Computed values

Crystal	Symmetry	Functional	Plasma frequency anisotropy ωp,mid/ωp,max along the principal axes	Solar absorptance of a flat surface [%]	Visible light transmission (VLT) at 10 nm film thickness [%]	−ε′/ε″ (800 nm)	Power reflection coefficient at 800 nm [%]	Reflectance difference between polarizations at 800 nm [points]
rhombohedral Hf2CN	R-3m	r²SCAN	1	37	70	3.801	87	9